First-principles data

[r²SCAN+rVV10 and r²SCAN] Sr(OH)2·H2O in Pmc21, No. 26: C11 = 124 GPa, C12 = 39.0 GPa, C13 = 40.7 GPa, C22 = 74.3 GPa, C23 = 37.2 GPa, C33 = 67.0 GPa
[DFT (r2SCAN)] Sm3Ga in Pm-3m, No. 221: ΔSC (no 4f moments) = 1.7 meV, superconducting gap spread without 4f moments = 27 %, London penetration depth in the absence of 4f moments = 78 nm, superconducting ξ with 4f magnetism excluded = 19 nm, phonon-enhanced Sommerfeld coefficient = 28 mJ/(K² mol of formula units), spin-summed Fermi-level DOS = 1.16 per eV per atom
[HSE06 + SOC] K2LiVO4 in C2/m, No. 12, hole-type charge carriers (remark: The holes are so heavy that they may hop rather than move in bands, which the calculation assumes): Seebeck coefficient (1e+18 cm⁻³ doping, 300 K) = 756 uV/K, Seebeck coefficient (1e+19 cm⁻³ doping, 300 K) = 557 uV/K, Seebeck coefficient (1e+20 cm⁻³ doping, 300 K) = 360 uV/K, Seebeck coefficient (1e+21 cm⁻³ doping, 300 K) = 171 uV/K
[r²SCAN+rVV10] Ba3Zr2S7 in P42/mnm, No. 136, at 300 K: third- to second-order force ratio F3/F2 in percent at classical thermal displacements = 18, 4ph percentage of the scattering rate of heat-carrying modes = 13, percent of lattice heat conduction due to interband phonon tunneling = 45